DFT results

crystal & space group & theory & ε_inf & index of refraction & Δn & normal-incidence reflectance below the band gap & electronic polarizability [Å³ per formula unit] \\
\hline
AlMgNO & Pca2₁ & HSE06 & 3.41 & 1.85 & 0.064 & 0.088 & 4.73 \\